DFT results

According to RPBE, the (131) orthorhombic Ir₅Fe surface [Cmmm] has a RPBE adsorption energy of H of -0.48 eV, a RPBE adsorption energy of O of 0.50 eV and a RPBE adsorption energy difference E_ads(H) − E_ads(O) of -0.98 eV.